Calculated properties

Compound & Symmetry & System & Theory & Result \\
\hline
KPr$_3$Se$_4$ & P6$_3$/mmc & - & r2SCAN+rVV10 & density 5.58 g/cm³; energy above competing phases 11 meV/atom; states at Fermi level 0.36 per eV per atom \\
karrooite (MgTi$_2$O$_5$) & - & - & AMSET without the carriers' screening of phonons (r2SCAN's bands fitted to HSE06's, with spin-orbit coupling) & share of polar phonons in the pure crystal's scattering of holes at 300 K 93 %; ratio of the best axis's peak power factor with holes at 300 K by AMSET to the worst axis's at that doping 2.4; peak power factor with holes at 300 K by AMSET along the best axis 23.1 μW/(cm K²); conductivity with 10¹⁹ holes per cm³ at 300 K by AMSET 33 S/cm; mobility with 10¹⁹ holes per cm³ at 300 K by AMSET 21 cm²/(V s) \\
Cu$_2$CdGeTe$_2$Se$_2$ & C2 & - & r2SCAN & density 5.84 g/cm³; energy above competing phases 21 meV/atom; cohesive energy 3.10 eV/atom \\
Sr5As3Cl & P63/mcm & - & phonons at Γ and the response to a field (r2SCAN+rVV10) & polar phonon's effective energy 19 meV \\
ordered PrTe0.5S0.5 & R3m, #160 & - & r2SCAN+rVV10 & width of the hyperbolic range of photon energy 0.00 eV; chroma C* 28; lightness L* 66; redness a* 18; yellowness b* 20.9; share of sunlight that a flat surface absorbs 53 % \\
Fe$_6$BC & Pmc2$_1$ & - & r2SCAN+DMFT at 600 K with a fixed double counting & resistivity's change with a tenth of the assumed scattering rate 6 %; paramagnet's electronic thermal conductivity at 600 K by DMFT 15.4 W/(m K) \\
PbY$_2$Te$_4$ & P2/m & - & HSE06 & calculated band gap 1.75 eV \\
KLiTiF$_6$ & P312 & - & TASK & calculated excess of the least direct gap over the band gap in TASK 0.01 eV \\
Ag2MgSiTe4 & I-4, tetragonal & - & r2SCAN+rVV10 & formation energy -0.31 eV per atom \\
YBi$_2$O$_4$I & P4/mmm & - & r2SCAN+rVV10 & density 7.97 g/cm³; energy above competing phases -68 meV/atom; cohesive energy 4.94 eV/atom \\
Ba3Ge2N2 & P21/m & - & r2SCAN & bulk modulus 45 GPa \\
Pb3TiO5 & P21 & - & r2SCAN & lattice thermal conductivity in its best direction at 300 K by the Boltzmann equation in r2SCAN 1.29 W/(m K) \\
Cr4SiSe8 & F-43m & - & r2SCAN & net magnetic moment 0.00 μB per atom \\
ordered CdTe$_{0.25}$Se$_{0.75}$ & P$\bar{4}$3m & - & r2SCAN+rVV10 & bulk modulus 51 GPa \\
NaCl-type BaPo & - & - & r2SCAN & lattice thermal conductivity in its best direction at 300 K by the Boltzmann equation in r2SCAN 5.60 W/(m K); share of the lattice thermal conductivity in r2SCAN at 300 K that is left in grains of 50 nm 56.3 % \\
Ba$_3$GeO$_4$ & Pnma & - & r2SCAN with the gap of HSE06, with independent particles & highest principal long-wave refractive index 2.03; energy of the single oscillator that stands for its dispersion 6.9 eV \\
AcRh2Sn2 & P4/nmm & (100) surface & r2SCAN & work function 3.91 eV \\
Pd$_3$CdH (221) surface & Pm$\bar{3}$m & - & r2SCAN & surface energy 1.32 J/m² \\
AgMgGaSe3 & Cm & - & Boltzmann equation in r2SCAN & share of the lattice thermal conductivity that is tunnelling between modes at 300 K by the Boltzmann equation in r2SCAN 5.41 %; ratio of the best direction's lattice thermal conductivity to the worst's at 300 K by the Boltzmann equation in r2SCAN 1.55; lattice thermal conductivity in its worst direction at 300 K by the Boltzmann equation in r2SCAN 1.47 W/(m K); mean width of the phonons, as a share of their frequency, at 300 K by the Boltzmann equation in r2SCAN 3.32 %; mean lattice thermal conductivity in r2SCAN at 300 K 1.8 W/(m K) \\
LiGeSbSe$_3$ & P1 & - & r2SCAN+rVV10 & net magnetic moment 0.00 μB per atom \\
Mg$_2$ZnO$_3$ & P$\bar{3}$m1 & - & r2SCAN+rVV10 & Debye mean of the sound speeds 5.23 km/s; highest sound speed in any direction 8.63 km/s; lowest sound speed in any direction 4.03 km/s; acoustic impedance of a polycrystal 39.2 MRayl; least lattice thermal conductivity at 300 K by Cahill's model 1.58 W/(m K) \\
Mn5C2 & C2/c & - & r2SCAN+rVV10 & bulk modulus 145 GPa \\
ordered Mg$_{0.8}$Hg$_{0.2}$S & R3m & - & HSE06 & calculated least direct gap 2.28 eV; calculated band gap with spin-orbit coupling 2.27 eV; density 3.26 g/cm³; energy above competing phases 23 meV/atom \\
Sc$_3$NiC$_4$ & Immm & - & r2SCAN & formation energy -0.54 eV per atom \\
Sc2Se3 & Fddd & - & HSE06, on the structure from r2SCAN+rVV10 & electronic permittivity in HSE06 7.70 \\
ZnAl$_2$SnP$_4$ & I$\bar{4}$2m & temperature: 300, grain: 20, mass of: Al, mass: 114.8 & Boltzmann equation in r2SCAN, with Al's mass set to 114.8 & mean lattice thermal conductivity in grains of 20 nm at 300 K by the Boltzmann equation in r2SCAN, with one element's mass changed 5.07 W/(m K) \\
Ti$_2$In$_2$N & P6$_3$/mmc & - & r2SCAN & density 6.85 g/cm³; energy above competing phases 32 meV/atom; cohesive energy 4.73 eV/atom; states at Fermi level 0.57 per eV per atom \\
HfPtAl & P-62m & - & r2SCAN & formation energy -1.12 eV per atom \\
CaBr$_4$ (101) surface & P$\bar{1}$ & - & r2SCAN & surface energy 0.15 J/m² \\
MgCoF$_6$ & R$\bar{3}$ & - & HSEsol & net magnetic moment 0.00 μB per atom \\
Sr$_3$In$_4$Pb & Cmcm & - & r2SCAN & density 6.10 g/cm³; energy above competing phases 14 meV/atom; cohesive energy 2.86 eV/atom; states at Fermi level 0.19 per eV per atom \\
Ti$_4$ZnN$_2$ & Cmcm & - & r2SCAN & plasma energy in r2SCAN 3.05 eV; resistivity at 300 K of a square wire 8 nm wide in r2SCAN 28.1 μΩ cm; phonon-limited resistivity at 77 K by Ziman's formula 2.44 μΩ cm; Drude lifetime of the electrons at 300 K in r2SCAN 17.6 fs; rise of the phonon-limited resistivity with temperature at 300 K in r2SCAN 0.425 % per K; ratio of the highest to the lowest resistivity by direction in r2SCAN 3.35 \\